{"formula": "the reaction Mo((CH3)3CN)2(N(CH3)2)2* → Mo((CH3)3CN)2(N(CH3)2)* + N(CH3)2* on Mo(321) precovered with 7.8 H per nm²", "case": "1.67 nm² cell", "xc": "harmonic transition-state theory on optB88-vdW//rev-vdW-DF2", "remark": "the same calculation in rev-vdW-DF2 missed its lab check on clean surfaces' barriers; the barrier may be far too high, as the path may not begin at the reactant's lowest pose; the saddle has no imaginary mode on a rigid slab; may be too fast, as any rise to the separated fragments isn't counted", "log10(k_f/s⁻¹) at 200 °C": 6.7, "log10(k_f/s⁻¹) at 300 °C": 7.5, "log10(k_f/s⁻¹) at 400 °C": 8.1, "log10(s_r) at 300 °C, with s_r the reactive sticking coefficient without blocking by the layer": 0.0}
{"formula": "the reaction Al(Me-amd)(CH3)* → Al(Me-amd)* + CH3* on Cu(111)", "case": "Me-amd: N,N'-dimethylacetamidinate", "xc": "harmonic transition-state theory on rev-vdW-DF2", "remark": "this method missed its lab check on barriers", "log10(k_f/s⁻¹) at 200 °C": 3.5, "log10(k_f/s⁻¹) at 300 °C": 5.2, "log10(k_f/s⁻¹) at 400 °C": 6.3, "log10 of the reverse rate constant in s⁻¹ at 300 °C, per site at unit coverages": 10.8}
{"formula": "reaction Ta((CH3)3CN)(N(CH3)2)2(NH2)* + H* → Ta((CH3)3CN)(N(CH3)2)(NH2)* + HN(CH3)2* on N-terminated ε-TaN(10-11)", "xc": "harmonic transition-state theory on optB88-vdW//rev-vdW-DF2", "remark": "the same calculation in rev-vdW-DF2 missed its lab check on barriers", "log10 k_fwd (s⁻¹ per site, unit coverages) at 200 °C": -7.3, "log10 k_fwd (s⁻¹ per site, unit coverages) at 300 °C": -3.5, "log10 k_fwd (s⁻¹ per site, unit coverages) at 400 °C": -0.9}
{"formula": "Al(CH3)2F(a) → Al(CH3)F(a) + CH3(a) on the platinum (111) surface", "xc": "harmonic transition-state theory on optB88-vdW//rev-vdW-DF2", "remark": "the same calculation in rev-vdW-DF2 missed its lab check on barriers; a bond is so stretched that an adsorbate may be little more than its pieces; further bonds break past the saddle", "log10(k_f/s⁻¹) at 200 °C": 12.1, "log10(k_f/s⁻¹) at 300 °C": 12.2, "log10(k_f/s⁻¹) at 400 °C": 12.2, "log10 of the reverse rate constant in s⁻¹ at 300 °C, per site at unit coverages": 7.1}
{"formula": "CHNH* → CNH* + H* on the Al-terminated Ni2Al3(10-11) surface", "xc": "harmonic transition-state theory on r2SCAN+rVV10//rev-vdW-DF2", "remark": "the same calculation in rev-vdW-DF2 missed its lab check on barriers", "log10(k_f/s⁻¹) at 200 °C": -7.7, "log10(k_f/s⁻¹) at 300 °C": -4.0, "log10(k_f/s⁻¹) at 400 °C": -1.3, "log10 of the reverse rate constant in s⁻¹ at 300 °C, per site at unit coverages": 1.8}
{"formula": "reaction Ir(MeCp)(chd)* → Ir(MeCp)* + chd* on Ir(211)", "case": "chd: 1,3-cyclohexadiene", "xc": "harmonic transition-state theory on optB88-vdW//rev-vdW-DF2", "remark": "the same calculation in rev-vdW-DF2 missed its lab check on barriers; an adsorbate's ring lies on the surface, and has nearly left its metal; DFT didn't follow the whole path; an earlier saddle may be higher", "log10(k_f/s⁻¹) at 200 °C": 7.2, "log10(k_f/s⁻¹) at 300 °C": 8.2, "log10(k_f/s⁻¹) at 400 °C": 8.9}
{"formula": "reaction Al(iPr-amd)I2* → AlI2* + iPr-amd* on Al/Cu-terminated η2-CuAl(001) (axes b < c < a)", "case": "iPr-amd: N,N'-diisopropylacetamidinate", "xc": "harmonic transition-state theory on r2SCAN+rVV10//rev-vdW-DF2", "remark": "the same calculation in rev-vdW-DF2 missed its lab check on barriers", "log10(k_f/s⁻¹) at 200 °C": 7.8, "log10(k_f/s⁻¹) at 300 °C": 8.6, "log10(k_f/s⁻¹) at 400 °C": 9.2, "log10 of the reverse rate constant in s⁻¹ at 300 °C, per site at unit coverages": 6.9, "log10 γ at 300 °C, γ = reaction probability per gas-surface collision": 0.0}
{"formula": "dissociation of Rh(hfac)(CO)* into Rh(CO)* and hfac* on Rh(100)", "case": "hfac: hexafluoroacetylacetonate", "xc": "harmonic transition-state theory on r2SCAN+rVV10//rev-vdW-DF2", "remark": "the same calculation in rev-vdW-DF2 missed its lab check on barriers", "log10(k_f/s⁻¹) at 200 °C": -0.8, "log10(k_f/s⁻¹) at 300 °C": 1.6, "log10(k_f/s⁻¹) at 400 °C": 3.3, "log10 of the reverse rate constant in s⁻¹ at 300 °C, per site at unit coverages": 4.4}